Calculated properties

| Compound | System | Theory | Remark | Result |
|---|---|---|---|---|
| amorphous SiO2 with 4.1 OH per nm² | band of the bend of OH bonded to Si (mixed with the Si-O stretch of OH bonded to Si; the 3rd highest in wavenumber of 3 such; 2 modes per cell) at the reacting site after the step O-H* + SiMe3Cl → O-SiMe3* + HCl, 1.5 nm² cell | rev-vdW-DF2 | not checked against measurements; one small patch, and a learned potential made the glass; the product may have lower forms | infrared band strength per cell for out-of-plane polarisation 7.0 km/mol |
| otherwise hydrogen-covered silicon (110) face | band of the antisymmetric Si-H stretch of SiH3 bonded to Si (one mode per cell) at the reacting site after the step Si2H6(g) → Si2H5* + H* (at two bonded surface atoms (bare Ge and bare Ge)), in-plane cell area of 1.3 nm² | r2SCAN+rVV10 | not checked against measurements; this method's intensities are noisy on Si and Ge, and weak ones by twofold or more; the product may have lower forms | infrared band strength per cell for out-of-plane polarisation 2.6 km/mol |
| β-Si₃N₄(0001) covered with NH₂ (6.0 nm⁻²) and NH (6.0 nm⁻²) | band of the N-N stretch of NH2 bonded to N (mixed with the skeletal bend at Mo bonded to four F and two N; one mode per cell) at the reacting site after the step N-MoF5* + N2H4 → N-MoF4(NHNH2)* + HF (earlier: MoF6 binds at N-H and loses F as HF; one surface proton had also moved), in-plane cell area of 1.5 nm² | PBEsol | not checked against measurements; the product may have lower forms; rough, from few k-points | in-plane infrared intensity I_x + I_y per cell 14 km/mol |